First-principles data

[DFT-HSE06] ordered Ga0.75Al0.25P (P-43m, #215), aluminum-site strontium, alloy with ordered site occupancies (remark: not checked against measurements): zero-phonon line for electron capture in charge state 0 = 1.62 eV, dFC (electron capture, initial charge state 0) = 0.19 eV, mean energy of the phonons coupled to electron capture by a center of charge 0 = 27 meV, classical ΔEb for nonradiative electron capture at charge 0 = 2.75 eV, luminescence band maximum for radiative capture of an electron by the defect with charge 0 = 1.44 eV, PL band width W(300 K) for electron capture by the 0 state = 0.24 eV
[ωB97X-D3(BJ)] protolytic elimination of HBr from BBr(NH2)2 + NH3 to form B(NH2)3 in the gas phase: singlet TS entropy relative to isolated reactants (T = 298 K, p = 1 bar) = -144.0 J/(mol K), ZPVE term in the enthalpy barrier for the singlet channel with respect to infinitely separated reactants = 12.2 kJ mol⁻¹
[DFT-r2SCAN] amorphous In-Ga-O with In:Ga = 1:2, O atom (bonded to 1 In and 2 Ga; 1.65 Å from the defect) at interstitial H (charge +1; as a hydroxyl; nearest metals Ga at 2.3 Å, Ga at 2.5 Å, Ga at 2.6 Å, In at 2.8 Å and In at 2.9 Å) (remark: such values missed their lab check; a learned potential made the glass; the sign means little, as η is near 1): NQCC C_Q for ¹⁷O = 3.44 MHz, EFG tensor asymmetry = 0.93
[RPBE on rescaled r2SCAN geometries] zirconium trialuminide (I4/mmm, #139), free-standing 0.56 nm diameter [110] nanowire, D0_23, 8-atom axial repeat (Al6Zr2), T = 300 K, axial transport (remark: not checked against measurements; partly reconstructed from the ideal cut): Sharvin conductance = 2.21 G₀, area-normalized ballistic conductance = 0.689 ×10¹⁵ S/m², ballistic conductance per area normalized to the bulk value = 1.63, σ/σ_bulk in the constant relaxation time approximation with τ = τ_bulk = 1.97, majority-spin fraction of the ballistic conductance = 68 %
[RPBE on rescaled r2SCAN geometries] titanium disilicide (Fddd, #70), free-standing 1.24 nm thick (111) film, a<b<c axis convention, 20 atomic layers, both sides ending in Si with the cut 0.28 Å above the next Si layer, ordered layer of adsorbed N (4.4 atoms/nm²) on the top surface, evaluated at 300 K for current along [1-10] (remark: not checked against measurements): Sharvin conductance per width GSh/W at a Fermi-level offset of -0.2 eV = 7.01 G₀/nm, Sharvin conductance per width GSh/W at a Fermi-level offset of -0.1 eV = 6.77 G₀/nm, Sharvin conductance per width GSh/W at a Fermi-level offset of +0.1 eV = 6.08 G₀/nm, Sharvin conductance per width GSh/W at a Fermi-level offset of +0.2 eV = 5.91 G₀/nm
[r2SCAN+rVV10//rev-vdW-DF2] Co(CO)4* → Co(CO)3* + CO* on Co-precovered, Si-terminated CoSi2(111) (5.4 Co/nm²), surface cell area 1.12 nm² (remark: the same calculation in rev-vdW-DF2 missed its lab check on clean surfaces' barriers; may include the slab's own magnetism; the program warned about an electronic state; no saddle, as the path falls straight to the products; the top lies below the separated reactants or products): peak energy of the proposed reaction pathway with respect to the gaseous reactant = -3.36 eV
[G0W0@r2SCAN + r2SCAN+rVV10 relaxation energies] ordered AlSb0.5As0.5 (P-4m2, #115), ruthenium interstitial defect, alloy with ordered site occupancies (remark: a lower state may be missing; spin-orbit coupling matters here, and is left out; less sure for a partly filled d or f shell; a charge may not be stable; not converged with the cell's size; not checked against measurements): (+/2+) CTL above the VBM = 0.42 eV
[DD-r2SCAN + one-dimensional multiphonon theory with HSE06 coupling] periclase (magnesium monoxide), oxygen-site nitrogen, total magnetization (μB): 2 for q = +1, 1 for q = 0 (remark: from an extrapolated curve; such values missed their lab check badly, and real capture can be far faster): direct multiphonon-emission cross section for valence-band hole capture at room temperature, q = 0 = 4.9e-16 cm²
[rev-vdW-DF2//r2SCAN+rVV10] TiO2 (anatase) (001) surface, clean before treatment, with O loss of 7.0 atoms/nm² compensated by 2 F per lost O, removal of one surface atom as TiF4(g), 1.28 nm² surface cell (remark: not checked against measurements; an upper bound; the starting surface has a lower form): ΔE_rem (minimum over sites found, any ligands supplied by the surface) = 3.10 eV
[LAK on r2SCAN geometries] amorphous Ga-Zn-O with Ga:Zn = 1:1, O atom (bonded to 2 Ga and 1 Zn; 3.79 Å from the defect) at interstitial H (charge -1; as H on metal; nearest metals Zn at 1.6 Å, Zn at 1.7 Å, Ga at 2.8 Å, Ga at 3.3 Å and Zn at 3.4 Å) (remark: such values missed their lab check; a learned potential made the glass; usually not the lowest form at this charge; includes a lasting rearrangement of the glass): NQCC C_Q for ¹⁷O = 6.09 MHz
[HSE06-D3(BJ)//r2SCAN+rVV10] pristine monoclinic ZrO2(-111), ligand transfer O* + BF3 → O-BF2* + F*, which hands F to a top Zr atom (originally bonded to 6 O), 1.33 nm² surface cell (remark: not checked against measurements; the ligand ends on another atom): reaction energy referenced to the separated reactants = -2.09 eV, reaction energy relative to the separated reactants, at the most favorable site found = -2.17 eV
[r2SCAN ΔSCF on HSE06 geometries] SiO2 on Si0.5Ge0.5(001) strained to Si, Si atom (bonded to 3 O at 1.64 to 1.65 Å and 1 Si at 2.63 Å; 1.3 Å from the defect's centre; 3.1 Å into the amorphous SiO2 from the interface) at an O vacancy (charge 0; 3.0 Å into the amorphous SiO2 from the interface) in a stack (remark: atoms' shifts narrowly missed their lab check; one small model of the interface; the alloy is an ordered stand-in; a final state kept from drawing electrons into an empty level; the frozen core made Si's shifts 12% too large in test molecules; includes this model's interface dipole): Si 2p binding energy shift referenced to the average in the interior of defect-free Si0.5Ge0.5 = 3.73 eV
[ωB97M-V/C-PCM//B3LYP-D4] aqueous etching of the Hf–O linkage of the cluster Hf(OH)3-OTi(OH)3, a model of doped or mixed HfO2, by HF, with 3 more explicit water molecules and 1 mol dm⁻³ etchant, entering group attaches to the metal first, not the most favourable route found (remark: this method missed its lab check; the metal has fewer neighbors than in many solids, so may react far more easily than its film; the metal may hold too few waters; ωB97M-V's barriers on metals are below measured ones; forms with a further bridge, which can be much lower, were left out): Gibbs free energy barrier at 25 °C (largest rise from the reactants or any preceding minimum) = 83.3 kJ mol⁻¹
[DFT-HSE06] an O vacancy with added F near the interface of Si4O5N2 on Si(001), 4.7 Å into the amorphous Si4O5N2 from interface 1 (remark: one site in one model; its depth differs with its charge): M_tot (spin) for charge state -1 = 0.00 μB, minimum bond length at the F atom (F–Si bond), charge state -1 = 1.587 Å, partial charge of the fluorine atom from intrinsic atomic orbitals, charge state -1 = -0.55 e
[DFT-r2SCAN] amorphous 1:4:1 indium-gallium-zinc oxide, O atom (bonded to 1 In and 2 Ga; 2.90 Å from the defect) at an O vacancy (charge +2; the missing O was bonded to 3 Ga; nearest metals Ga at 1.6 Å, Ga at 2.3 Å, Ga at 3.0 Å, Ga at 3.2 Å and Ga at 3.3 Å) (remark: not checked against measurements; a learned potential made the glass; includes a lasting rearrangement of the glass; without the cell's charged background, about 0.2 eV higher per unit of positive charge; with the core hole its sign may differ): ΔEB(O 1s, initial state) with respect to the pristine-film O average = 0.01 eV, initial-state O 1s core-level binding energy shift relative to the same atom in the defect-free structure = 0.01 eV
[ωB97X-D3(BJ)] the transition state of the gas-phase reaction Hf(CH3)2Cp2 + Si(OH)3(Si(OH)3) → Hf(Si(OH)3)(CH3)Cp2 + Si(OH)3(CH3), singlet path, step 1 of 2; second reactant: a molecular model of an oxygen vacancy, which is an Si-Si bond; surface modeled: silica (remark: another of the model's groups binds in the highest saddle, which may lie too low): silicon–carbon distance for the bond that the reaction forms = 3.10 Å, bond order (Mayer) of the Si–C bond formed on going from reactants to products = 0.04
[LAK with a full core hole on r2SCAN geometries] InGaZnO4 quenched into the amorphous state at 270 K ps⁻¹, O atom (neighbours Ga at 1.84 Å (which has 4 O), Zn at 1.97 Å (4 O), In at 2.08 Å (6 O)), quenched structure 6, no defects, broadening of 1 eV, energy axis shifted so the ZnO peak matches experiment (remark: such values missed their lab check; a learned potential made the glass): oxygen K-edge XAS onset (0.25 Mb cross-section threshold) = 531.69 eV, intensity-weighted mean energy of the O K-edge absorption (528–548 eV) = 538.92 eV, energy of the 1st of 3 peaks in the oxygen K-edge X-ray absorption spectrum = 533.6 eV, absorption peak position E_peak at the O K edge (peak 2 of 3) = 538.1 eV, O K-edge XANES peak position (peak 3 of 3) = 544.1 eV
[r2SCAN-D4/SMD//B3LYP-D4] Si(CH3)(OH)2–OSiH3 + F⁻(aq) (Si–O cleavage, low-k OSG cluster model), 6 added explicit waters, c(etchant) = 1 mol/L, along the associative path (remark: this method missed its lab check; the change with temperature is unreliable): log10 k (Eyring, per bond, k in s⁻¹, 80 °C, 1 M etchant) = 3.4
[rev-vdW-DF2] O2 adsorbed on the Ir(211) surface precovered with 9.1 × 10^14 O atoms/cm², surface cell area 1.09 nm² (remark: the layer rearranges into a higher form than its reference, and a lower one may exist; the layer has a lower arrangement that the search missed; the search may have missed a lower arrangement of the layer): d_min(O–Ir), adsorbate O to surface Ir = 1.99 Å, O–O bond distance in the adsorbate = 1.40 Å
[PBEsol on r2SCAN geometries] hafnium(IV) carbide (Fm-3m, #225), carbon-site aluminum (remark: not checked against measurements): Al impurity formation energy, referenced to bulk Al and diamond = 4.79 eV
[r2SCAN ΔSCF] zinc-blende ZnS, defect pair of sulfur-site chlorine and the zinc vacancy, charge -1, atom: S with 3 Zn at 2.26 to 2.27 Å, 2.2 Å from the defect (remark: such values missed their lab check, which had only other elements): ΔEB(S 2p) relative to the perfect crystal = -1.23 eV, initial-state term of ΔEB(S 2p) (defective minus perfect crystal) = -1.29 eV, final-state contribution to the S 2p core-level shift relative to the perfect crystal = 0.06 eV
[r2SCAN ΔSCF on HSE06+D3(BJ) geometries] amorphous HfO2 on monolayer MoS2, O atom (bonded to 3 Hf at 1.98 to 2.20 Å; 2.4 Å from the defect's centre; 2.6 Å into the amorphous HfO2 from the interface) at an O dangling bond (backed by three Hf) (charge -1; 1.5 Å into the amorphous HfO2 from the interface) in a stack (remark: atoms' shifts narrowly missed their lab check; one small model of the interface): O 1s core-level shift relative to the same atom in the defect-free structure = -0.20 eV
[LAK ΔSCF on r2SCAN geometries] amorphous Ga-Zn-O with Ga:Zn = 2:1, O atom (of a hydroxyl; neighbours Zn at 1.93 Å (which has 4 O), Ga at 1.94 Å (6 O); H at 0.973 Å; 0.97 Å from the defect) at interstitial H (charge -1; as a hydroxyl; nearest metals Zn at 2.3 Å, Ga at 2.4 Å, Zn at 2.9 Å, Ga at 2.9 Å and Ga at 3.1 Å) (remark: a learned potential made the glass; metals trap two of the electrons; includes a lasting rearrangement of the glass; without the cell's charged background, about 0.2 eV higher per unit of positive charge): O 1s XPS binding energy shift vs. the mean over O atoms in the defect-free film = 0.79 eV
[r2SCAN+rVV10] β-phase Si3N4(0001) at coverages of 6.0 NH2 nm⁻² and 6.0 NH nm⁻², reaction N-H* + TiCp(NMe2)3 → N-Ti(C5H5)(NMe2)2* + HNMe2 (first ligand exchange), 1.50 nm² supercell (remark: not checked against measurements): binding energy of the reactant to the surface (negative if bound) = -0.83 eV, overall reaction energy ΔE (isolated reactants → isolated products) = 0.04 eV, E(separated products) − E(separated reactants) at the best site found = -0.34 eV, net energy change for adsorption plus surface reaction, starting from separated reactants and excluding product desorption = 0.63 eV
[transition-state theory on HSE06-D3(BJ)//r2SCAN+rVV10 with a ωB97M-V cluster correction] 4H-SiC(0001) surface with each topmost Si atom terminated by one H atom, etch step (*C)3Si• + CH3Cl(g) → (*C)3SiCl + CH3(g) (the dangling bond taking Cl from CH3Cl), 0.98 nm² surface cell (remark: r2SCAN+rVV10 missed its lab check on barriers; on the hexagonally stacked one of this polytype's two terraces; semilocal DFT tends to lower or remove radicals' barriers): common logarithm of the rate in s⁻¹ per empty site for crossing the barrier from the gas at 1 Torr and 25 °C = 2.5, common logarithm of the rate in s⁻¹ per empty site for crossing the barrier from the gas at 1 Torr and 250 °C = 2.9, common logarithm of the rate in s⁻¹ per empty site for crossing the barrier from the gas at 1 Torr and 600 °C = 3.3, log10 k (k in s⁻¹, reaction from the adsorbed state, 25 °C) = 8.5, log10 k (k in s⁻¹, reaction from the adsorbed state, 250 °C) = 9.9
[DFT-r2SCAN] rhodium monosilicide (Pnma, #62), vacancy-mediated iron diffusion, substitutional on the Rh site, paired with a Rh vacancy, b < a < c setting: Q_Bader(Fe), lowest-energy state = 0.26 e, magnetic moment of Fe in the lowest-energy state = 2.40 μB, defect-induced volume change upon relaxation, lowest-energy state = -6.0 Å³, shortest Fe-Si distance in the lowest-energy state = 2.38 Å, shortest Fe-Rh distance in the lowest-energy state = 2.76 Å
[DFT-PBEsol] hydroxylated monoclinic HfO2(-111), with 2.3 terminal OH and 2.3 bridging OH per nm², band of the Hf-Cl stretch of Cl bonded to Hf (mixed with the skeletal bend at Hf bonded to two Cl and three O; 2 modes per cell) at the reacting site before the step (O)2HfCl2* + H2O → (O)2HfCl(OH)* + HCl (earlier: HfCl4 binds at O-H and loses Cl as HCl, then the grafted group loses Cl as HCl to another O-H), 1.3 nm² cell (remark: not checked against measurements; less sure, as it couples to atoms that were held; rough, from few k-points): in-plane IR intensity per cell (x + y) = 140 km/mol
[r2SCAN+rVV10] short-circuited HfN(111)/HfO2(001)/HfN(111) capacitor with a polar Pca2_1 film and N-terminated electrodes, monodomain film 8 cation layers thick, rock-salt HfN strained into registry with it, atomically sharp interfaces, cubic fluorite taken as zero polarization, layer count starting next to the electrode that P points away from (remark: not checked against measurements; the electrode is strained by up to 5.8%; an electrode reconstructed): PDOS of cation plane 7 at the Fermi level = 0.00054 per eV per cation, PDOS of cation plane 8 at the Fermi level = 0.014 per eV per cation
[TASK on r2SCAN geometries] Si3Ge (P-4m2) with Bi on 3.12% of the Ge sites (3.8×10²⁰ cm⁻³), ordered alloy, periodic array of neutral dopants, at the undoped r2SCAN lattice, no spin-orbit coupling (remark: not checked against measurements; the Fermi level is uncertain; the sampled k-points may miss some valleys): Fermi energy measured from the bottom of the conduction band = 0.378 eV
[ωB97M-V//ωB97X-D3(BJ)] the gas-phase dissociative ionization e⁻ + LaCl3(PMe3) → LaCl3⁺ + PMe3 + 2 e⁻ (remark: not checked against measurements): thermodynamic energy threshold E_thr at 0 K = 11.35 eV
[LAK on r2SCAN geometries] amorphous In-Zn-O with In:Zn = 1:3, O atom (bonded to 1 In and 3 Zn; 3.22 Å from the defect) at an O vacancy holding one H (charge -1; as H on metal; the missing O was bonded to 1 In and 3 Zn; nearest metals In at 1.7 Å, Zn at 1.9 Å, Zn at 2.0 Å, Zn at 2.2 Å and Zn at 3.1 Å) (remark: such values missed their lab check; a learned potential made the glass; it may ionize in a larger cell; metals trap two of the electrons, and in HSE06 such forms are almost never as stable as charge +1): NQCC C_Q for ¹⁷O = 2.82 MHz
[B3LYP-D4/C-PCM with no outer waters] VO(H2PO4)(H3PO4)(OH)(H2O)2⁺ (aq), distorted octahedral, singlet, ligand bound by 2 phosphoryl O, protonated at phosphoryl O ×5; ligand, in any protonation state: phosphate: oxygen–hydrogen bond length for the most positive hydrogen = 0.975 Å, zero point energy EZP = 409.2 kJ mol⁻¹, vanadium coordination number (CN) = 6